DFT results

We ran DFT-PBE on PbMnF4 in Cmc2_1, no. 36 and found that its maximum atomic magnetic moment μ_max is 4.06 Bohr magnetons, its μ_0M_s is 0.00 T and its E(lowest non-FM order) − E(FM) is -41 meV per magnetic atom.
When BaCu4AlGe3 in Cmcm, no. 63 is calculated with DFT (r2SCAN), the heat of formation is -0.23 eV/atom.